Simulation summary

According to r2SCAN+D3(BJ), Mo1 S2 Se6 W3 in P3m1 (ε_biax = -0.75% in the (0001) plane) has a (0001) out-of-plane strain of 0.305 %.

According to r2SCAN+D3(BJ)-ATM, Nb4 W5 in C2/m has a volume per atom of 16.6 Å³ per atom.

According to PBEsol, ScIn3GaN5 in R3m has an electron band mass of 0.09 mₑ.

According to rVV10, P2 S3 Se1 Zr4 in Pm has a formation enthalpy of -1.48 eV atom⁻¹.

According to r2SCAN+SOC, Ag1 Br6 Ge1 Tl1 in P312 has an electron band mass of 0.83 mₑ.

At the PBEsol level, MgCd2ZnSe4 in Amm2 shows an electron band mass of 0.09 mₑ.

At the PET-OMat-S (machine-learned potential) level, ordered Mg0.75Zn0.25O in C2/m (P = 1.5 GPa) shows an orientation-averaged phonon thermal conductivity at room temperature of 11.76 W/(m·K) and a mean phonon thermal conductivity κph at room temperature, excluding phonon-isotope scattering of 12.16 W/(m·K).

According to LDA, Ga1 In1 Mo2 O8 in Imm2 (remark: doubtful: it includes the strain energy of another functional's geometry) has a formation enthalpy of -2.11 eV atom⁻¹.

At the HSE06 level, Al1 B1 P2 in R3m (uniaxial strain ∥ [0001]: +1%) shows a calculated Eg of 1.27 eV.

According to r2SCAN, ordered Mg0.5Cd0.5Te in P4/mmm has a D_calc of 5.944 g/cm^3, a mean distance to the closest neighbouring atom of 3.010 Å, a lattice parameter along the a axis of 4.257 Å, a unit cell dimension c of 6.042 Å and a mean distance d_avg of the 6 nearest atoms from the Te site of 3.014 Å.

At the HSE06 level, Ca2 Mg1 Ru2 in Immm shows a formation enthalpy of 0.01 eV atom⁻¹.

At the PBEsol+D3(BJ) level, Bi2 Ga2 In3 P3 in R3m shows a DOS within ~0.2 eV of EF of 0.212 states/eV per atom.

According to PET-OMat-S (machine-learned potential), Al1 Ge1 Mn2 in I4mm (in the Mn2GaGe lattice) has a lowest optical-branch frequency at the BZ center (negative for an imaginary mode) of 105.1 cm⁻¹.

According to r2SCAN, La4Ru4Si3Ge in I4mm has a formation enthalpy of -0.82 eV atom⁻¹.

At the HISS+SOC level, Al2 Br1 Cl1 S2 in Cm shows a calculated Eg of 4.98 eV.

According to PBEsol, ordered Sr0.5Ba0.5Al in Amm2 has a K0 of 26 GPa.